Calculations on ilmenite-type MgGeO3 (#148) (+0.75% [11-20] uniaxial strain) with rigid-ion Morse (force field) yield a strain energy E_s of 0.522 meV/atom and a uniaxial stress σ (positive in tension) of 2.251 GPa.
Calculations on tetragonal Rb2CaH4 (#139) (ε_biax = -3% in the (110) plane) with PET-MAD-S 1.6 (machine-learned potential) yield a strain energy E_s of 5.249 meV/atom and an average in-plane stress (tensile positive) of -1.402 GPa.
Calculations on Al2PBi (P3m1) (+1.6% biaxial strain in the (11-20) plane) with SevenNet-0 (machine-learned potential) yield a strain energy E_s of 3.336 meV/atom and an average in-plane stress (tensile positive) of 1.279 GPa.
Calculations on an atomically thin sheet of InGaSe2 (+0.75% equibiaxial in-plane strain) with GGA-PBEsol yield a strain energy E_s of 0.691 meV/atom and an average in-plane stress σ_2D (+ tensile, − compressive) of 0.586 N/m.
Calculations on monoclinic MgAlPO5 (#14) (+2.25% shear deformation between [010] and [001]) with GGA-PBEsol yield a strain energy E_s of 0.893 meV/atom and a shearing stress (τ) of 0.998 GPa.
Calculations on Ba2H3NO6 (P-62m) (+1% uniaxial strain along [0001]) with PET-MAD-S 1.6 (machine-learned potential) yield a strain energy E_s of 0.338 meV/atom and a uniaxial stress σ (positive in tension) of 0.816 GPa.
Calculations on Ni2AuSn (Cmcm) (+2.4% uniaxial strain along [100]) with PET-MAD-S 1.6 (machine-learned potential) yield a strain energy E_s of 0.570 meV/atom and a uniaxial stress σ (positive in tension) of 0.495 GPa.
With MACE-MPA-0+D3(BJ) (machine-learned potential), we obtain for tetragonal AlAsO4 (#82) (ε_biax = -1.6% in the (001) plane) a strain energy E_s of 0.714 meV/atom and an average in-plane stress (tensile positive) of -0.424 GPa.
Calculations on trigonal Al3P2As (#156) (+1.5% [1-100] uniaxial strain) with GGA-PBEsol yield a strain energy E_s of 1.717 meV/atom and a uniaxial stress σ (positive in tension) of 1.753 GPa.
With GGA-PBEsol, we obtain for NbP (I41md) (+2% uniaxial strain along [001]) a strain energy E_s of 3.583 meV/atom and a uniaxial stress σ (positive in tension) of 3.999 GPa.
Calculations on hexagonal Ba4OBr6 (#186) (under uniaxial strain of -2.25% in the [0001] direction, other dimensions fixed) with PET-OMat-S (machine-learned potential) yield a strain energy E_s of 2.027 meV/atom and a uniaxial stress σ (positive in tension) of -0.823 GPa.
Calculations on Y3ScO6 (R3) (-0.5% biaxial strain in the (10-10) plane) with LDA yield a strain energy E_s of 0.481 meV/atom and an average in-plane stress (tensile positive) of -1.176 GPa.